compound & space group & case & functional & remark & result \\
\hline
Ni2Al3 & No. 164 & vacancy-assisted W migration, on Ni's site, paired with a vacancy of Ni & r2SCAN & this method missed its lab check; an upper bound & activation energy of diffusion at a fixed vacancy concentration 1.66 eV \\
uncoated ZrN(100) substrate & - & ordered monolayer of the phosphonic acid C4H11O3P (R-PO(OH)2 → RPO3H* + ½ H2, R = butyl), 3.82 molecules per nm², 2 per cell & rev-vdW-DF2 & - & no. of gauche bonds in tails 0 per cell; average number of bonds formed with the substrate 2 per molecule; average adsorbate–substrate bond length d(O–Zr) 2.21 Å \\
parallel bilayer of H-WTe2 on ZrS2 sliding from AbC AbA to AbC BcB stacking & - & sites lettered from the bottom, anions in capitals, strained to a common lattice & r2SCAN+rVV10 & not checked against measurements; rough, as the gap is nearly or fully closed & peak interlayer shear stress (out of AbC AbA stacking) 421 MPa \\
Ga-Zn-O in the amorphous phase (Ga:Zn at. ratio 1:1) & - & O atom (bonded to 2 Ga and 1 Zn at 1.81 to 2.08 Å), defect-free, quenched sample 5 & r2SCAN & such values missed their lab check; a learned potential made the glass & ¹⁷O quadrupole coupling C_Q (eQV_zz/h) 5.44 MHz; ηQ 0.56 \\
hydroxylated anatase TiO2 (001) facet with 4.7 singly coordinated OH groups per nm² & - & Ti atom (bonded to 4 Cl, and to O of the surface) of intact adsorbed TiCl4, coverage 0.78 per nm² & PBEsol ΔSCF on r2SCAN+rVV10 geometries & its lab check passed, but had no case like this; the real surface's full reconstruction is left out; a bond of the surface opens; less sure, as electrons probably drifted into a level that the hole pulls down; less sure for a transition metal in a compound & titanium 2p3/2 core-electron binding energy shift (ΔCEBE) from the same level in the substrate 0.12 eV \\
diamond cubic Si & Fd-3m & interstitial Cl, charge 0, spin 1/2, about C2 symmetry, nucleus: Si with 4 Si at 2.35 to 2.36 Å, 4.46 Å from the atom with the most spin, mean of 2 alike & PBEsol on HSE06 geometries & the cell is far too small for this state; sensitive to the k-mesh & Voronoi spin population of the atom 0.005 electrons \\
sapphire (Al2O3) & - & Zn–H complex (Zn(Al)–H(i)), net spin 1 μB at charge -1 and 0 μB at charge -2 & r2SCAN + one-dimensional multiphonon theory with HSE06 coupling & one charge is never the lowest (negative U); the pair isn't bound at some charges; such values missed their lab check badly, and real capture can be far faster & direct multiphonon-emission cross section for conduction-band electron capture at 300 K, q = -1 2.2e-16 cm² \\
rhombohedral Bi2Te3 & R-3m & interstitial Ta & DD-RSH-CAM & a lower state may be missing; a charge may not be stable; this method missed its lab check on levels & ZPL (h⁺ capture at q = +2) 0.45 eV; reorganisation energy λ for hole capture by a centre of charge +2 0.28 eV; average phonon energy for hole capture in charge state +2 7 meV; lower bound on the Huang–Rhys factor S for hole capture in charge state +2 38.1; ΔEb (classical, nonradiative hole capture, q = +2) 0.03 eV \\
reaction Rh(EtCp)(chd)* → Rh(chd)* + (EtCp)* on Rh(211) precovered with 1.1 (EtCp) per nm² & - & 1.78 nm² cell, chd: 1,3-cyclohexadiene & rev-vdW-DF2 & DFT didn't follow the whole path & dTS(Rh-C), breaking bond 2.31 Å; TS imaginary mode frequency with a frozen slab (absolute value) 41 cm-1; net adsorbate charge at the transition state from Bader analysis -0.30 e \\
acid hydrolysis of the Ge–Si bond in the SiGe cluster model Ge(OH)3-SiH3 by aqueous H3O⁺ & - & 3 further explicit waters, etchant at 1 mol/L, dissociative path & r2SCAN-D4/SMD//B3LYP-D4 & this method missed its lab check; the change with temperature is unreliable; probably too high, as the hydronium must stay beside the bond; ωB97M-V's barriers for Ge and SiGe are far above those from measured etch rates & log10(k_Eyring/s⁻¹) per bond at 80 °C with 1 mol/L etchant -19.6; log10(k_Eyring/s⁻¹) per bond at 160 °C with 1 mol/L etchant -15.5 \\
Si-N cleavage by aqueous HF/HCl in a Si(CH3)2(NH2)-NHSiH3 cluster representing SiCN & - & 3 further explicit waters, etchant at 1 mol/L, its parts already together, associative path & LC-ωPBE-D3(BJ)/SMD//B3LYP-D4 & this method missed its lab check; the change with temperature is unreliable; ωB97M-V's Si-N barriers are far below those from measured etch rates & log₁₀(k_TST/s⁻¹) per bond (80 °C, [preassociated etchant] = 1 M) 7.2 \\
a 6-atom Bi cluster on W(110), with half a layer of O in threefold hollows (2×1) & - & lowest form found, unreacted with the surface & r2SCAN+rVV10 & this method missed its lab check; a larger cell may hold a lower, longer shape; the flat form isn't level & energy to split into supported clusters of 4 and 2 atoms 0.03 eV \\
Ti-O bond breaking by H2O in the water-solvated Ti(OH)3-OTi(OH)3 cluster model of TiO2 & - & 4 further explicit waters, in pure water, hydrolysis & ωB97M-V/SMD//B3LYP-D4 & this method missed its lab check; includes the metal's uptake of water; the metal may hold too few waters; forms with a further bridge, which can be much lower, were left out & electronic energy of the pre-reaction complex with respect to the separated reactants -85.0 kJ/mol; ΔE_elec(TS, Ti–O cleavage) vs. separated reactants -54.9 kJ/mol; electronic energy ΔE of the product complex referenced to the free reactants -49.0 kJ/mol \\
reaction AlH3(N(CH3)3)* → AlH3* + N(CH3)3* on Al/Ni-terminated NiAl(110) precovered with 1.2 iPr-dad per nm² & - & 1.64 nm² cell, iPr-dad: 1,4-diisopropyl-1,4-diazabutadiene & harmonic transition-state theory on RPBE//rev-vdW-DF2 & the barrier may be too high, as the path starts above the reactants' lowest state; may be too fast, as any rise to the separated fragments isn't counted & log₁₀ of the forward rate constant kf (s⁻¹) at 200 °C 6.7; log₁₀ of the forward rate constant kf (s⁻¹) at 300 °C 8.0; log₁₀ of the forward rate constant kf (s⁻¹) at 400 °C 9.0; log10 γ (reaction probability per gas-phase collision with the surface, no blocking by the layer, 300 °C) -9.3 \\
interstitial O atom in the subsurface layers of the Si/Ti-terminated Ti5Si3(0001) slab & - & the most weakly bound atom of an adsorbed layer of 4.2 O atoms/nm² (2 per cell), with the others left on the surface, most stable site up to 2.15 Å deep & RPBE on rescaled rev-vdW-DF2 geometries & the same calculation in rev-vdW-DF2 missed its lab check on pure metals & E_rel with respect to O_ads -1.05 eV \\
NiSi & No. 62 & MnP-type structure, axes b < a < c, in uniaxial strain normal to (001), lateral lattice held & r2SCAN & not well converged with the k-mesh, so an early peak may not be real; past the first instability in r2SCAN & true tensile stress at 12% strain 20.0 GPa; true tensile stress at 15% strain 21.3 GPa; true tensile stress at 18% strain 21.8 GPa; true tensile stress at 18.8% strain 21.9 GPa; true tensile stress at 19.5% strain 22.1 GPa \\
regular Ge-Ge bond with added NH near the interface of GeO2 on Ge(001) & - & 1.1 Å into the Ge from interface 1 & HSE06 & one site in one model & total spin magnetisation in charge state -2 0.00 μB \\
cubic BN (F-43m) doped with Ge on 1.56% of the N sites (1.3×10²¹ cm⁻³) & - & periodic array of neutral dopants, at the undoped r2SCAN lattice, site symmetry 3m, no spin-orbit coupling & TASK on r2SCAN geometries & not checked against measurements; another form is close in energy, and other methods may prefer it; other states lie between the host-like edges & calculated Eg(doped) − Eg(undoped), taken between host-like band edges 0.183 eV \\
perovskite SrTiO3:Ca,Hf (4 Ca_Sr + 4 Hf_Ti per 8 f.u.) & - & one quasi-random cell, stress-free, space group P1, pseudocubic axes a ≤ b ≤ c & PBEsol on r2SCAN+rVV10 geometries & this method missed its lab check & aa component of the electronic dielectric tensor 5.18; ion-clamped dielectric constant along b 5.11; ε∞ along c 5.11 \\
amorphous In-Ga-Zn oxide (In:Ga:Zn = 1:3:6) & - & O atom (bonded to 2 Ga and 1 Zn at 1.81 to 1.97 Å), defect-free, quenched sample 7 & r2SCAN & such values missed their lab check; a learned potential made the glass & ¹⁷O quadrupole coupling C_Q (eQV_zz/h) 4.64 MHz; ηQ 0.59 \\
amorphous indium gallium zinc oxide with an atomic ratio of In:Ga:Zn = 3:1:1 & - & In atom (bonded to 6 O; 3.21 Å from the defect) at interstitial H (charge -1; as a hydroxyl; nearest metals Zn at 2.3 Å, In at 2.4 Å, In at 2.5 Å, In at 3.0 Å and In at 3.2 Å) & r2SCAN & not checked against measurements; a learned potential made the glass; it may ionize in a larger cell; metals trap two of the electrons, and in HSE06 such forms are almost never as stable as charge +1; without the cell's charged background, about 0.2 eV higher per unit of positive charge; with the core hole its sign may differ & initial-state ΔBE(In 1s) vs. the In mean in the defect-free film 0.07 eV; In 1s binding energy shift without final-state effects, relative to the same atom in the absence of the defect 0.25 eV \\
the gas-phase protolysis HfF4 + CH3SH → Hf(CH3S)F3 + HF & - & - & ωB97X-D3(BJ) & - & molar reaction entropy ΔrS at T = 298 K and p = 1 bar -4.0 J/(mol K); zero-point energy correction to the reaction enthalpy 0.3 kJ/mol \\
reaction in which H3PO4 cleaves the W–N bond of WO2(OH)-NHWO2OH, a model fragment of an oxidised tungsten nitride surface, in an aqueous medium & - & 3 further explicit waters, etchant at 1 mol/L, a path on which the metal first binds the new group & r2SCAN-D4/SMD//B3LYP-D4 & this method missed its lab check; includes the metal's uptake of water; the metal may hold too few waters; forms with a further bridge, which can be much lower, were left out & Gibbs free energy of the reactant complex relative to the separated reactants at 25 °C -48.4 kJ/mol; relative Gibbs energy of TS1 (W-O bond forming and H transfer, 25 °C, separated reactants taken as zero) -20.6 kJ/mol; ΔG(INT1) at 25 °C relative to separated reactants (scissile bond intact, incoming non-water ligand coordinated to the metal) -66.0 kJ/mol; ΔG of TS2 vs. separated reactants (W–O formation, 25 °C) -45.4 kJ/mol; ΔG of the second intermediate vs. separated reactants (bond intact, new ligand other than H2O on the metal, 25 °C) -62.6 kJ/mol; G_rel of the product complex (25 °C, reference: infinitely separated reactants) -117.4 kJ/mol \\
Cl-terminated m-HfO2(-111) (9.2 Cl nm⁻²) & - & ligand transfer Cl* + H(Me2amd) → Me2amd* + HCl (Me2amd = N,N'-dimethylacetamidinate), which hands Me2amd to a top Hf atom (originally bonded to 4 O and 3 Cl), 1.31 nm² cell & RPBE//r2SCAN+rVV10 & not checked against measurements; a far lower form of the product probably exists; a surface atom is also pulled from its site; includes the strain of a crowded layer; the product has a lower form & ΔE_rxn (separated reactants → separated products) 1.61 eV \\
Ga-Zn-O in the amorphous phase (Ga:Zn at. ratio 1:5) & - & Zn atom (bonded to 4 O; 3.72 Å from the defect) at an O vacancy (charge 0; the missing O was bonded to 1 Ga and 2 Zn; nearest metals Zn at 1.6 Å, Zn at 1.6 Å, Ga at 2.4 Å, Zn at 2.7 Å and Zn at 2.8 Å) & LAK on r2SCAN geometries & such values missed their lab check; a learned potential made the glass & ⁶⁷Zn C_Q 27.4 MHz \\
amorphous indium gallium zinc oxide with an atomic ratio of In:Ga:Zn = 2:1:2 & - & In atom (bonded to 6 O at 2.12 to 2.32 Å), defect-free, quenched sample 7 & r2SCAN & such values missed their lab check, which had only other elements; a learned potential made the glass & QCC C_Q for In-115 86 MHz; ηQ 0.08 \\
tetragonal (P42/nmc) Hf0.75Zr0.25O2 with Ga on 12.5% of the cation sites and compensating vacancies on 3.12% of the O sites & - & stress-free, one quasi-random Hf21Zr7Ga4O62 cell & r2SCAN & not checked against measurements; the tetragonal cell is distorted, and is tetragonal only on average & ε∞ (mean) 4.69 \\
Ta & No. 229 & Ta-site Ar at an edge dislocation with b ∥ ⟨100⟩, Burgers vector ⟨100⟩, line along ⟨011⟩, glide plane (011), one defect per 9.3 Å of line & PBEsol & - & nearest-neighbor distance of Ar at the dislocation core 2.72 Å; net charge of Ar at the dislocation core from Löwdin population analysis 0.36 e; distance from the dislocation core center to the most stable site 1.9 Å; ΔV/V (Voronoi) of its most favorable site in the clean core 23.6 % \\
bare AlN (10-10) substrate & - & C atom (in C3H8N; bonded to 3 H and N) of reacted Hf(NEtMe)4 (split into C9H24HfN3 (on Al and N) and C3H8N (on Al)), coverage 0.59 per nm² & HSE06 ΔSCF on r2SCAN+rVV10 geometries & not checked against measurements; other products may be lower & C 1s binding-energy shift relative to gas-phase Hf(NEtMe)4 (C bonded to 3 H and N), averaged over 4 atoms of this kind -0.50 eV \\
HfF4(100) & - & ligand transfer F* + SiCl3(CH3) → Cl* + SiFCl2(CH3), which hands Cl to a top Hf atom (originally bonded to 6 F), 1.52 nm² cell & ωB97M-V//r2SCAN+rVV10 & not checked against measurements & binding energy of the reactant on the surface before reaction (negative if bound) -0.79 eV; ΔE_rxn (separated reactants → separated products) -0.28 eV; ΔE_rxn (separated reactants → adsorbed products, before desorption) -0.88 eV; desorption energy of the product molecule 0.60 eV \\
IrAl & No. 221 & nickel on an iridium site at an antiphase domain boundary lying on (110), with a shift of 1/2[1-11], after sliding sideways from the ideal structure & r2SCAN & - & Q_Bader(Ni), site nearest the fault plane -0.98 e; nearest-neighbour distance of Ni at the site closest to the fault plane 2.50 Å; QTAIM charge of Ni at a site remote from the fault -0.94 e; shortest bond length of Ni in the bulk-like region away from the fault 2.542 Å; ΔV_rel at a site remote from the fault plane -2.5 Å^3 \\
Cu & Fm-3m & dissolved Sc & RPBE on r2SCAN geometries & the same calculation in r2SCAN missed its lab check on differences between solutes & equilibrium activation energy for diffusion by the vacancy mechanism, relative to its most stable site 1.36 eV \\